Calculated properties

Compound  System  Functional  Remark  Core-level C 1s binding-energy shift (relative to C bonded to 2 F in gaseous CF2) [eV]  Initial-state part of the C 1s shift (relative to C bonded to 2 F in gaseous CF2) [eV]  Final-state (screening) part of the C 1s shift (relative to C bonded to 2 F in gaseous CF2) [eV]
a-SiO2 (4.1 Si-CH3/nm²)  C atom (in CHF2; bonded to H and 2 F, and to C of the surface) of reacted CF2 (turned into CHF2 (with H from the slab, on C)), surface coverage 0.69 nm⁻²  r2SCAN ΔSCF on r2SCAN+rVV10 geometries  not checked against measurements; one small patch, and a learned potential made the glass; other products may be lower  -3.61  -1.43  -2.18